First-principles data

When a vacancy on O's site in monoclinic ZrO2 (P21/c) (threefold O site, charge +2) is calculated with GGA-PBEsol (remark: a lower structure may have been missed; this charge state may not be the stable one), the distance from the vacant site to O (the nearest O) is 2.19 Å, the distance from the vacant site to Zr (the 2 nearest Zr) is 2.29 Å, the distance from the vacant site to Zr (the 3rd nearest Zr) is 2.32 Å, the distance from the vacant site to O (the 2nd nearest O) is 2.40 Å and the distance from the vacant site to O (the 3rd nearest O) is 2.47 Å.